Computed values

[HSE06@PBE] CsRbO2 (space group Imm2), (100) surface, 8.4 Å film: valence band maximum below the vacuum level = 3.17 eV